{"formula": "Ni2TlS3", "sg": "R-3m, #166", "xc": "r²SCAN, of the electrons alone, at long wavelengths", "refractive index n": 3.960, "optical birefringence": 0.863}
{"formula": "K2O2", "sg": "P-62m, #189", "xc": "r²SCAN, of the electrons alone, at long wavelengths", "refractive index n": 1.568, "optical birefringence": 0.079}
{"formula": "Ca13Mg8Te7O42", "sg": "R3", "xc": "r²SCAN, of the electrons alone, at long wavelengths", "refractive index n": 1.853, "optical birefringence": 0.005}
{"formula": "MgS3", "sg": "Fdd2", "xc": "r²SCAN, of the electrons alone, at long wavelengths", "refractive index n": 2.442, "optical birefringence": 0.571}
{"formula": "PbSb2O6-type CaSb2O6", "xc": "r²SCAN, of the electrons alone, at long wavelengths", "refractive index n": 1.833, "optical birefringence": 0.179}
{"formula": "LuBaRbF6", "sg": "P312, #149", "xc": "r²SCAN, of the electrons alone, at long wavelengths", "refractive index n": 1.427, "optical birefringence": 0.028}
{"formula": "KI3O8", "sg": "P-42_1m, #113", "xc": "r²SCAN, of the electrons alone, at long wavelengths", "refractive index n": 1.802, "optical birefringence": 0.215}